First-principles data

compound; system; functional; remark; result
gaseous Ga(NCO)2; name: bis(isocyanato)gallium; binary-encounter-Bethe (BEB) theory on Hartree-Fock orbitals with an ωB97M-V threshold; not checked against measurements; "electron-impact total ionization cross section (TICS) at 70 eV 10.1 Å²; electron-impact total ionization cross section (TICS) at 100 eV 10.4 Å²; electron-impact total ionization cross section (TICS) at 200 eV 9.03 Å²; electron-impact total ionization cross section (TICS) at 500 eV 5.80 Å²; electron-impact total ionization cross section (TICS) at 1000 eV 3.68 Å²"
an isolated pair of neutral B and Ta atoms; lowest electronic state found, the interaction energy over the bare nuclei's repulsion; scalar-relativistic r2SCAN; not checked against measurements; "screening function at r = 0.15 Å 0.306; screening function at r = 0.2 Å 0.224; screening function at r = 0.25 Å 0.170; screening function at r = 0.3 Å 0.133; screening function at r = 0.35 Å 0.105; screening function at r = 0.4 Å 0.0835"